Simulation summary

We ran RPBE + harmonic transition-state theory on rescaled r²SCAN geometries and vibrations on boron diffusing interstitially in divanadium nitride (V2N) [P-31m] (in the fastest direction, within the (001) plane) (remark: not checked against measurements; the lowest interstitial has a host atom off its site, which may take a high barrier to reach; in the undisturbed crystal it would dissolve less, bind to vacancies more strongly and perhaps move faster; one saddle of the network is mostly a move of host atoms, with an assumed prefactor) and found that its log10 of the diffusivity in m²/s (100 °C) is -37.5, its log10 of the diffusivity in m²/s (400 °C) is -23.6, its log10 of the diffusivity in m²/s (800 °C) is -17.2, its activation energy of diffusion (Arrhenius slope at 400 °C) is 2.31 eV and its log10 of the diffusion prefactor D0 in m²/s (400 °C) is -6.3.
We ran RPBE + harmonic transition-state theory on rescaled r²SCAN geometries and vibrations on chlorine diffusing interstitially in tantalum nitride (TaN) [P-6m2] (at rest Cl takes a site of N and pushes that atom out, in the slowest direction, within the (001) plane) (remark: not checked against measurements; the small cell strains the interstitial, raising its energy; the small cell strains the saddle, raising its energy; a lower path may have been missed; most of the impurity would be trapped at vacancies, so a measured diffusivity would be lower; reaching this path from the most stable site may cost more) and found that its log10 of the diffusivity in m²/s (100 °C) is -63.3, its log10 of the diffusivity in m²/s (400 °C) is -38.0, its log10 of the diffusivity in m²/s (800 °C) is -26.3, its activation energy of diffusion (Arrhenius slope at 400 °C) is 4.20 eV and its log10 of the diffusion prefactor D0 in m²/s (400 °C) is -6.6.
We ran r²SCAN+rVV10 + harmonic transition-state theory on rescaled r²SCAN geometries and vibrations on boron diffusing interstitially in Ni2Al3 [P-3m1] (at rest B takes a site of Ni and pushes that atom out, in the fastest direction, within the (001) plane) (remark: not checked against measurements; the lowest interstitial has a host atom off its site, which may take a high barrier to reach; in the undisturbed crystal it would dissolve less, bind to vacancies more strongly and perhaps move faster; reaching this path from the most stable site may cost more) and found that its log10 of the diffusivity in m²/s (100 °C) is -19.4, its log10 of the diffusivity in m²/s (400 °C) is -13.9, its log10 of the diffusivity in m²/s (800 °C) is -11.3, its activation energy of diffusion (Arrhenius slope at 400 °C) is 0.92 eV and its log10 of the diffusion prefactor D0 in m²/s (400 °C) is -7.0.
We ran r²SCAN + harmonic transition-state theory on phosphorus diffusing interstitially in platinum dialuminide (PtAl2) [Fm-3m] (at rest P takes a site of Pt and pushes that atom out) (remark: not checked against measurements; the lowest interstitial has a host atom off its site, which may take a high barrier to reach; in the undisturbed crystal it would dissolve less, bind to vacancies much more strongly and perhaps move faster; reaching this path from the most stable site may cost more) and found that its log10 of the diffusivity in m²/s (100 °C) is -36.9, its log10 of the diffusivity in m²/s (400 °C) is -23.3, its log10 of the diffusivity in m²/s (800 °C) is -17.1, its activation energy of diffusion (Arrhenius slope at 400 °C) is 2.24 eV and its log10 of the diffusion prefactor D0 in m²/s (400 °C) is -6.5.
When helium diffusing interstitially in tungsten carbide (WC) [P-6m2] (in the fastest direction, along [001]) is calculated with RPBE + harmonic transition-state theory on rescaled r²SCAN geometries and vibrations (remark: not checked against measurements), the log10 of the diffusivity in m²/s (100 °C) is -18.2, the log10 of the diffusivity in m²/s (400 °C) is -12.9, the log10 of the diffusivity in m²/s (800 °C) is -10.4, the activation energy of diffusion (Arrhenius slope at 400 °C) is 0.88 eV and the log10 of the diffusion prefactor D0 in m²/s (400 °C) is -6.3.
We ran PBEsol + harmonic transition-state theory on rescaled r²SCAN geometries and vibrations on an additional B atom in a-TiSi (mean over cells, no tunneling) (remark: not checked against measurements; the chain of hops may not join up in DFT; for H in metallic glasses such barriers are mostly above the measured ones; a learned potential made the glass; may be off by several orders of magnitude) and found that its log10 of the diffusivity in m²/s (25 °C) is -43.3, its log10 of the diffusivity in m²/s (100 °C) is -35.9 and its log10 of the diffusivity in m²/s (400 °C) is -22.8.
When chlorine diffusing interstitially in hafnium carbide (HfC) [Fm-3m] (at rest Cl takes a site of C and pushes that atom out) is calculated with r²SCAN + harmonic transition-state theory (remark: not checked against measurements; a lower path may have been missed; most of the impurity would be trapped at vacancies, so a measured diffusivity would be lower), the log10 of the diffusivity in m²/s (100 °C) is -80.8, the log10 of the diffusivity in m²/s (400 °C) is -48.3, the log10 of the diffusivity in m²/s (800 °C) is -33.3, the activation energy of diffusion (Arrhenius slope at 400 °C) is 5.39 eV and the log10 of the diffusion prefactor D0 in m²/s (400 °C) is -7.9.
When carbon diffusing interstitially in tantalum disilicide (TaSi2) [P6222] (in the slowest direction, within the (001) plane) is calculated with r²SCAN+rVV10 + harmonic transition-state theory on rescaled r²SCAN geometries and vibrations (remark: not checked against measurements; most of the impurity would be trapped at vacancies, so a measured diffusivity would be lower), the log10 of the diffusivity in m²/s (100 °C) is -16.8, the log10 of the diffusivity in m²/s (400 °C) is -12.0, the log10 of the diffusivity in m²/s (800 °C) is -9.7, the activation energy of diffusion (Arrhenius slope at 400 °C) is 0.80 eV and the log10 of the diffusion prefactor D0 in m²/s (400 °C) is -6.0.
When an extra Cl atom in amorphous W4N (mean over cells, no tunneling) is calculated with PBEsol + harmonic transition-state theory on rescaled r²SCAN geometries and vibrations (remark: not checked against measurements; a most stable site has a host atom moved to another place, and a lower one may have been missed; an unconverged hop may be higher; mostly host atoms move at a saddle, so the prefactor is poor; for H in metallic glasses such barriers are mostly above the measured ones; a learned potential made the glass; may be off by several orders of magnitude), the log10 of the diffusivity in m²/s (25 °C) is -59.8, the log10 of the diffusivity in m²/s (100 °C) is -49.2 and the log10 of the diffusivity in m²/s (400 °C) is -30.3.
When F migration by the interstitial mechanism in ZrB2 [P6/mmm] (in the slowest direction, along [001]) is calculated with r²SCAN + harmonic transition-state theory (remark: not checked against measurements; most of the impurity would be trapped at vacancies, so a measured diffusivity would be lower), the log10 of the diffusivity in m²/s (100 °C) is -26.1, the log10 of the diffusivity in m²/s (400 °C) is -16.8, the log10 of the diffusivity in m²/s (800 °C) is -12.6, the activation energy of diffusion (Arrhenius slope at 400 °C) is 1.54 eV and the log10 of the diffusion prefactor D0 in m²/s (400 °C) is -5.3.
We ran r²SCAN + harmonic transition-state theory on an extra He atom in amorphous Ta36Si14N50 (mean over cells, no tunneling) (remark: not checked against measurements; a cell of the glass isn't fully settled; the settled glass's own saddles weren't calculated, which makes the barrier unsure; the glass itself settled at a site, which makes this unsure; a most stable site has a host atom moved to another place, and a lower one may have been missed; for H in metallic glasses such barriers are mostly above the measured ones; a learned potential made the glass; may be off by several orders of magnitude) and found that its log10 of the diffusivity in m²/s (25 °C) is -51.3, its log10 of the diffusivity in m²/s (100 °C) is -42.3 and its log10 of the diffusivity in m²/s (400 °C) is -26.4.
We ran r²SCAN+rVV10 + harmonic transition-state theory on rescaled r²SCAN geometries and vibrations on argon diffusing interstitially in dinickel silicide (Ni2Si) [Pnma] (at rest Ar takes a site of Si and pushes that atom out, in the slowest direction, along [001]) (remark: not checked against measurements; the whole cell distorts with the interstitial, so it may depend much on the cell's size; the small cell strains the interstitial, raising its energy; the small cell strains the saddle, raising its energy; one hop wasn't confirmed by a DFT saddle, so a barrier may be higher; a lower path may have been missed; most of the impurity would be trapped at vacancies, so a measured diffusivity would be lower; reaching this path from the most stable site may cost more) and found that its log10 of the diffusivity in m²/s (100 °C) is -21.1, its log10 of the diffusivity in m²/s (400 °C) is -14.9, its log10 of the diffusivity in m²/s (800 °C) is -12.0, its activation energy of diffusion (Arrhenius slope at 400 °C) is 1.03 eV and its log10 of the diffusion prefactor D0 in m²/s (400 °C) is -7.2.